First-principles data

| crystal | case | theory | remark | ΔE of dissociation at 0 K [eV] |
|---|---|---|---|---|
| F⁺ elimination from CHFClBr⁺ in vacuum to yield CHClBr | - | ωB97M-V//ωB97X-D3(BJ) | not checked against measurements | 11.39 |
| gas-phase fragmentation of precursor ion [HSCH2CH2SH]⁺ to rearranged product ion [HSCH2CH2S]⁺ by neutral loss of H | parent molecule: 1,2-ethanedithiol | ωB97M-V//ωB97X-D3(BJ) | not checked against measurements | 1.79 |
| gas-phase dissociation IrMeF2⁺ → IrMeF + F⁺ | - | ωB97M-V//ωB97X-D3(BJ) | not checked against measurements; a ground state's spin is unsure | 12.10 |
| F⁺ elimination from CF3OCF3⁺ in vacuum to yield CF3OCF2 | parent molecule: bis(trifluoromethyl) ether | ωB97M-V//ωB97X-D3(BJ) | not checked against measurements | 9.94 |
| breakup of the free negative ion AlClBr⁻ into AlCl⁻ and Br fragments | - | ωB97M-V//ωB97X-D3(BJ) | not checked against measurements | 4.60 |
| gas-phase dissociation Ru(CO)4(NMe3)⁺ → Ru(CO)4⁺ + NMe3 | - | ωB97M-V//ωB97X-D3(BJ) | not checked against measurements; far from the other functionals | 1.66 |
| gas-phase reaction TiOF2⁻ → TiF2 + O⁻ | - | ωB97M-V//ωB97X-D3(BJ) | not checked against measurements; unsure, as CCSD(T) disagrees | 6.96 |
| gas-phase dissociation CF3SF5⁺ (in loosely held pieces) → SF5 + CF3⁺ | parent molecule: trifluoromethylsulfur pentafluoride | ωB97M-V//ωB97X-D3(BJ) | not checked against measurements | 1.45 |
| fragmentation of gaseous CH2FI⁺ to CH2I⁺ and a neutral F atom | - | ωB97M-V//ωB97X-D3(BJ) | not checked against measurements | 3.34 |
| gas-phase dissociation Ir(hfac)(C2H4)2⁺ → Ir(C2H4)2 + hfac⁺ (rearranged) | hfac: hexafluoroacetylacetonato | ωB97M-V//ωB97X-D3(BJ) | not checked against measurements | 6.34 |
| gas-phase dissociation HfCl4(SMe2)⁺ → HfCl4⁺ + Me2S | - | ωB97M-V//ωB97X-D3(BJ) | not checked against measurements | 3.17 |
| gas-phase dissociation MoCl4(OiPr)⁻ → MoCl4⁻ + OiPr | - | ωB97M-V//ωB97X-D3(BJ) | not checked against measurements | 3.14 |
| gas-phase dissociation Y(EtCp)⁻ → Y + EtCp⁻ | - | ωB97M-V//ωB97X-D3(BJ) | not checked against measurements; an atom's spin-orbit lowering may be too small | 2.63 |
| reaction FeH⁺(g) → Fe(g) + H⁺(g) | - | ωB97M-V//ωB97X-D3(BJ) | not checked against measurements | 7.89 |
| gas-phase dissociation GaH3(C2H4)⁺ (rearranged) → GaH3⁺ (as loosely held pieces) + C2H4 | - | ωB97M-V//ωB97X-D3(BJ) | not checked against measurements | 2.62 |
| gas-phase dissociation Si(OMe)3(OAc)⁻ → Si(OMe)3⁻ + OAc | - | ωB97M-V//ωB97X-D3(BJ) | not checked against measurements; the ion is at best metastable | 3.58 |
| fragmentation of gaseous SiHBr2I⁺ to SiHBr2⁺ and a neutral I atom | - | ωB97M-V//ωB97X-D3(BJ) | not checked against measurements | 0.92 |
| gas-phase dissociation AsH2(OiPr)⁺ → AsH2 + OiPr⁺ (rearranged) | - | ωB97M-V//ωB97X-D3(BJ) | not checked against measurements; the ion is at best metastable | -0.51 |
| gas-phase dissociation AcOEt⁺ → OAc + C2H5⁺ | parent molecule: ethyl acetate | ωB97M-V//ωB97X-D3(BJ) | not checked against measurements | 1.93 |
| the gas-phase dissociation Si(CH2SiMe3)F3⁺ → Si(CH2SiMe3)F2 + F⁺ | - | ωB97M-V//ωB97X-D3(BJ) | not checked against measurements | 14.86 |
| gas-phase dissociation SiMe(OEt)2⁻ → SiMe(OEt) + OEt⁻ | - | ωB97M-V//ωB97X-D3(BJ) | not checked against measurements | 2.85 |
| gas-phase dissociation GeCl2(OMe)⁻ → GeCl2⁻ + OCH3 | - | ωB97M-V//ωB97X-D3(BJ) | not checked against measurements | 3.74 |
| gas-phase dissociation MoMeCl3⁻ → MoMeCl2⁻ + Cl | - | ωB97M-V//ωB97X-D3(BJ) | not checked against measurements | 4.02 |
| the gas-phase dissociation LaCl2(SMe)⁺ (rearranged) → LaCl(SMe) + Cl⁺ | - | ωB97M-V//ωB97X-D3(BJ) | not checked against measurements | 10.14 |
| the gas-phase dissociation MoO2Cl2(AsH3)⁻ (in loosely held pieces) → MoOCl2(AsH3)⁻ + O | - | ωB97M-V//ωB97X-D3(BJ) | not checked against measurements | 6.27 |
| MgH(OH)⁻(g) → MgH(g) + OH⁻(g) | - | ωB97M-V//ωB97X-D3(BJ) | not checked against measurements | 3.12 |
| gas-phase dissociation SiH2(OSiMe3)⁻ → SiH2 + OSiMe3⁻ | - | ωB97M-V//ωB97X-D3(BJ) | not checked against measurements | 2.87 |
| gas-phase dissociation RuCp(CO)2⁺ → RuCp(CO)⁺ + CO | - | ωB97M-V//ωB97X-D3(BJ) | not checked against measurements; far from the other functionals | 1.74 |
| gas-phase dissociation Al(Me-amd)⁺ → Al + Me-amd⁺ (rearranged) | Me-amd: N,N'-dimethylacetamidinato | ωB97M-V//ωB97X-D3(BJ) | not checked against measurements | 5.96 |
| the gas-phase dissociation Mo(NtBu)2(NH2)⁺ → Mo(NtBu)(NH2) + NtBu⁺ (rearranged) | - | ωB97M-V//ωB97X-D3(BJ) | not checked against measurements | 3.93 |
| gas-phase reaction RhHCl⁻ → RhCl + H⁻ | - | ωB97M-V//ωB97X-D3(BJ) | not checked against measurements | 3.91 |
| the gas-phase dissociation AsHI⁻ → AsI + H⁻ | - | ωB97M-V//ωB97X-D3(BJ) | not checked against measurements | 3.72 |